| Formula | System | Functional | Remark | Result |
|---|---|---|---|---|
| wurtzite aluminum nitride | Ge–Si complex (GeAl–SiAl), charge -1, spin 1/2, about Cs symmetry, nucleus: N with 4 Al at 1.87 to 1.91 Å, 3.39 Å from the atom with the most spin, mean of 2 alike | hybrid DFT (HSE06) | this charge is never the stable one | principal ¹⁴N hyperfine value (smallest in size) 9.01 MHz; principal ¹⁴N hyperfine value (middle in size) 9.06 MHz; principal ¹⁴N hyperfine value (largest in size) 12.2 MHz; core-polarization part of the isotropic ¹⁴N hyperfine coupling -0.73 MHz |
| Si-N bond breaking by H2O (aqueous, Si3N4 cluster model SiF₃-NHSiH₃) | 1 further explicit water, in pure water, associative path | r²SCAN-D4/SMD//B3LYP-D4 | this method missed its lab check; ωB97M-V's Si-N barriers are far below those from measured etch rates | Gibbs energy barrier at 25 °C (largest rise from the reactants or any minimum reached first) 47.9 kJ/mol; log10 of the Eyring rate per bond in s⁻¹ (25 °C, in pure water) 4.4 |